r2SCAN with HSE06 band edges predicts that SiGe(100) with a ZrNi overlayer (remark: this method failed its lab check) has an electron Schottky barrier of 0.47 eV and a hole Schottky barrier of 0.56 eV.
r2SCAN+rVV10 with HSE06 band edges gives the TaS$_2$/1L-MoTe$_2$ contact (remark: this method failed a lab check: a barrier's change between two contacts, against spectra) an electron Schottky barrier of 1.394 eV and a hole Schottky barrier of -0.018 eV.
r2SCAN+rVV10 with HSE06 band edges gives the Hf$_2$Ge(101)/GaP(110) contact (remark: this method failed a lab check: a barrier's change between two metals on one substrate) an electron Schottky barrier of 1.30 eV and a hole Schottky barrier of 0.91 eV.
r2SCAN with HSE06 band edges gives BAs(110) with a TiSi overlayer (remark: this method failed a lab check: a barrier's change between two contacts on one III–V crystal; this method failed a lab check: a barrier's change between two nitrides or other such compounds on Si or Ge) an electron Schottky barrier of 1.21 eV and a hole Schottky barrier of 0.55 eV.
r2SCAN with hybrid band edges predicts that the a-Y$_{0.8}$Sr$_{0.2}$O$_{1.4}$–Si interface (remark: a learned potential made the glass; this method failed its lab check) has a conduction band lineup (Y$_{0.8}$Sr$_{0.2}$O$_{1.4}$ measured from Si) of 1.334 eV and a valence band lineup (Si measured from Y$_{0.8}$Sr$_{0.2}$O$_{1.4}$) of 2.851 eV.
r2SCAN+rVV10 with HSE06 band edges gives Pd(111) on Sn-ended SrSnO3(010) (orthorhombic perovskite structure) an electron Schottky barrier of 1.45 eV.
r2SCAN with HSE06 band edges predicts that 4H-SiC(000$\bar{1}$) with a TiCo$_2$Ga overlayer (remark: this method failed its lab check) has an electron Schottky barrier of 1.79 eV and a hole Schottky barrier of 1.34 eV.
r2SCAN+rVV10 with HSE06 band edges predicts that the Mo(100)/B(01$\bar{1}$2) contact (remark: this method failed a lab check: a barrier's change between two metals on one substrate) has an electron Schottky barrier of 1.26 eV and a hole Schottky barrier of 0.79 eV.